Calculated properties

According to PBE0-D3(BJ), the gas-phase reaction Cd(NH2)2 → Cd(NH2) + NH2 has a length of the Cd-N bond to the dissociating ligand before dissociation of 2.005 Å, a total Wiberg-Mayer bond order to the leaving ligand of 0.58, a relaxed force constant of the bond that breaks of 245 N/m, a QTAIM charge of the leaving ligand in the reactant of -0.49 e and an electronic dissociation energy to unrelaxed fragments of 298 kJ mol⁻¹.